First-principles data

crystal & case & functional & remark & shortest C-Ti distance from the solute [Å] & Voronoi volume of the C solute [Å³] \\
\hline
carbon incorporated interstitially at the coincidence phase boundary between Si-terminated, (111)-oriented CoSi$_{2}$ and (0001)-oriented titanium & preferred site, one solute per 0.86 nm², interface cell of 7:12 surface cells, relative rotation 10.9°, strain applied to Ti -2.2% and -2.2% & r²SCAN & an idealized interface, with no sites tried inside the Ti; the partner has distorted; the host has moments that may be an artifact; the interface was relaxed in a higher electronic state & 2.10 & 9.5 \\